DFT results

Q: What does HSE06 give for Fe2InSnO6 in P1?
A: The calculated least direct gap is 1.41 eV and the calculated band gap with spin-orbit coupling is 1.31 eV.

Q: What does r²SCAN give for Sc4Cu2In5 in P2/m?
A: The mean Bader charge (Sc) is 1.47 e, the mean Bader charge (Cu) is -1.22 e and the mean Bader charge (In) is -0.69 e.

Task: estimate the r²SCAN result for Pa3UO8 in R-3m.
Answer: magnetic moment 0.42 μB/atom

Task: estimate the r²SCAN result for LaCuAsO in P4/nmm.
Answer: formation energy -1.94 eV/atom